Calculations on Nb replacing Hf near the interface of an amorphous HfO2 layer on amorphous SiO2 (0.2 Å into the amorphous HfO2 from interface 2, at a site bonded to 7 O) with r2SCAN (remark: one site in one model; one charge is only metastable; the glass itself may hold the carrier; includes a wider rearrangement of the stack; not converged with the cell's size; the same calculation in HSE06 missed its lab check) yield a (-3/-4) charge transition level above the VBM of amorphous HfO2 of 4.64 eV.